* rhombohedral lanthanum tungsten nitride: DFT-r2SCAN polar double-well depth (upper bound) 42.7 meV atom⁻¹, energy difference ΔE (non-polar reference minus polar structure) 42.7 meV atom⁻¹